First-principles data

Calculations on Gd_{Al} in Al7BN8 (Cm) (ordered alloy, Wyckoff position 4b, coordinated by 4 N at an average distance of 1.90 Å) with HSE06 yield a closest gadolinium–nitrogen distance, charge state -2 of 2.21 Å and a Gd off-site displacement, q = -2 of 0.11 Å.